HSE06 (relaxed in HSE06) gives interstitial H in amorphous InGaZnO4 (cooled at 3 K/ps) (168-atom sample no. 8, Fermi level at the conduction band minimum, against ½H2) (remark: a learned potential made the glass; not checked against measurements) a formation energy at the most stable site in charge state +1 of -0.93 eV and a formation energy of the charge -1 defect at its most stable site, with only hydrides counted in the -1 state of 0.60 eV.